monoclinic HfO2 (P21/c) by r2SCAN => shortest center-to-vertex distance in the O coordination polyhedron 2.034 Å, longest O–neighbour distance in the first coordination sphere 2.237 Å
ZnAl2Se4 (#111) by r2SCAN => lattice constant a 5.445 Å, lattice parameter c 5.639 Å, volumetric mass density 4.322 g/cm^3, ⟨d_NN⟩ 2.416 Å [lab value: ZnAl2Se4 (I-4): density 4.37 g/cm³ (direct experimental density, not x-ray)]